DFT results

NaMn₂CrF₈ in Cmmm was studied in r2SCAN+U, where its mean electron mass equals 2.40 electron masses.
Within DFT (r2SCAN), LaAuGa₂ in Cmcm is found to have an energy of formation of -0.74 eV per atom.
Within DFT (r2SCAN), CsTlCrO₄ in P2₁/m is found to have a hole mass (along a) of 0.53 m_e, a hole mass (along b) of 2.4 m_e and a hole mass (normal to the ab plane) of 10 m_e.
Ba₄SbTeI₂ in P2/m was studied in r2SCAN+rVV10, where its states at Fermi level with spin-orbit coupling equals 0.31 per eV per atom.
NaMo2O2(PO4)(P2O7) in P21/c was studied in r2SCAN+U, where its energy of formation equals -2.32 eV per atom.
In2Rh2O7 in Fd-3m was studied in DFT (r2SCAN), where its colour CIELAB (L*) equals 54, its colour CIELAB (a*) equals -1, its colour CIELAB (b*) equals -5 and its colour CIELAB (C*) equals 5.
CuPd₂PtO₆ in Cmmm was studied in r2SCAN+U, where its field gradient Vzz (Cu) equals -18.0 ×10²¹ V/m², its field gradient's asymmetry (Cu) equals 0.12, its quadrupole coupling size (Cu) equals 95.8 MHz and its highest NQR line (Cu) equals 48.0 MHz.
K₂SrCdI₆ in R3 was studied in r2SCAN+rVV10, where its volume equals 43.0 Å³ per atom.
Mn₂IrS₄ in P4₁22 was studied in DFT (r2SCAN), where its net moment equals 0.00 μB per atom.
Within r2SCAN+rVV10 shifted to the HSE06 gap, Cs₂Se₄S in P1̄ is found to have a calculated onset above band gap of 0.09 eV, an onset of direct absorption at 10 per μm of 2.17 eV, a direct absorption at 589 nm of 5.7 per μm and an efficiency of an ideal solar cell 0.5 μm thick by direct absorption of 28.1 %.
MnPt₅Ag₂ in I4/mmm was studied in DFT (r2SCAN), where its colour CIELAB (L*) equals 83, its colour CIELAB (a*) equals 2, its colour CIELAB (b*) equals 0.00 and its colour CIELAB (C*) equals 2.
Within DFT (r2SCAN), PbSc₂S₄ in Pnma is found to have a mean Bader charge (Pb) of 1.16 e, a mean Bader charge (Sc) of 1.89 e and a mean Bader charge (S) of -1.23 e.